| Compound | Theory | Remark | Zr-C bond length in the transition state (breaking bond) [angstrom] | Magnitude of the TS imaginary frequency with the slab atoms held fixed [1/cm] | net QTAIM charge on the adsorbate in the transition state [e] | Change in forward activation energy on including zero-point energy [eV] |
|---|---|---|---|---|---|---|
| reaction Zr(CH3O)(MeCp)2(CH3)* → Zr(CH3O)(MeCp)(CH3)* + (MeCp)* on Si-terminated ZrSi2(021) (axes c < a < b) | rev-vdW-DF2 | the saddle is mainly another motion than the bond's breaking | 2.53 | 107 | -0.41 | -0.07 |